First-principles data

Within Boltzmann transport at a constant relaxation time (r²SCAN's bands fitted to HSE06's, with spin-orbit coupling), Hf₃S₄ in Pnnm, no. 58 is found to have a Seebeck coefficient without doping at 300 K of -6 μV/K, a conductivity mass with 10²⁰ electrons per cm³ at 300 K of 0.42 mₑ, a Seebeck coefficient with 10²⁰ electrons per cm³ at 300 K from the bands alone of -6 μV/K, a conductivity mass with 10²⁰ holes per cm³ at 300 K of 0.44 mₑ, a Seebeck coefficient with 10²⁰ holes per cm³ at 300 K from the bands alone of -5 μV/K and a complexity factor with 10²⁰ electrons per cm³ at 300 K of 3.2.